Computed values

* RbKTa2O6 [P4/mmm]: DFT-HSE06 calculated band gap Eg 3.71 eV